Calculated properties

compound	space group	theory	remark	enthalpy of mixing ΔH$_{mix}$ from the I$\bar{4}$2d end members SnSe$_{2}$ and SnS$_{2}$ [meV per atom]
SnSeS	No. 24	HSE06	doubtful: it includes the strain energy of another functional's geometry	2.235